{"formula": "rock-salt LaSe", "sg": "Fm-3m", "case": "r2SCAN structure", "xc": "LAK + Boltzmann transport with a constant mean free path", "remark": "the same calculation in r2SCAN missed its lab check; without dispersion, so weakly bound layers or chains may lie too far apart", "apparent carrier density from the size of the mean Hall coefficient at 295 K [×10²² cm⁻³]": 2.26, "Hall mobility at 295 K per nm of mean free path [cm²/(V s)]": 2.24}
{"formula": "Mg₂Tl", "sg": "No. 189", "case": "r2SCAN structure", "xc": "r2SCAN + Boltzmann transport with a constant mean free path", "remark": "this method missed its lab check", "apparent carrier density from the size of the mean Hall coefficient at 295 K [×10²² cm⁻³]": 5.23, "Hall mobility at 295 K per nm of mean free path [cm²/(V s)]": 0.751}
{"formula": "AlB2-type TiB2", "sg": "P6/mmm", "case": "r2SCAN structure", "xc": "r2SCAN + Boltzmann transport with a constant mean free path", "remark": "this method missed its lab check", "apparent carrier density from the size of the mean Hall coefficient at 295 K [×10²² cm⁻³]": 0.316, "Hall mobility at 295 K per nm of mean free path [cm²/(V s)]": 8.76}
{"formula": "PdSn", "sg": "No. 62", "case": "r2SCAN structure, axes b < a < c", "xc": "r2SCAN + Boltzmann transport with a constant mean free path", "remark": "this method missed its lab check", "apparent carrier density from the size of the mean Hall coefficient at 295 K [×10²² cm⁻³]": 4.10, "Hall mobility at 295 K per nm of mean free path [cm²/(V s)]": 0.907}